Computed values

At the HSE06 ΔSCF on r2SCAN+rVV10 geometries level, a C atom (bonded to 3 H and O; one of 3 alike) of intact adsorbed Si(nPr)(OMe)3 on dried a-SiO2 slab with a free OH coverage of 1.4 nm⁻² and strained Si exposed at the surface (θ = 0.69 nm⁻²) (remark: not checked against measurements; one small patch, and a learned potential made the glass; the surface is metastable, as it has a lower form) shows a core-level C 1s binding-energy shift (relative to C bonded to 3 H and O in gaseous Si(nPr)(OMe)3) of 0.58 eV.
According to PBEsol ΔSCF on r2SCAN+rVV10 geometries, a C atom (in CH3; bonded to 3 H, and to 3 Ru of the surface) of reacted AlMe2Cl (split into CH3Al (on Ru), CH3 (on Ru) and Cl (on Ru)) on bare Ru(0001) (coverage 0.99 per nm²) (remark: not checked against measurements; other products may be lower) has a vacuum-referenced C 1s BE shift (adsorbate-free substrate's work function added) from the vapor-phase Me2AlCl value for C with bonds to 3 H and Al of -0.58 eV.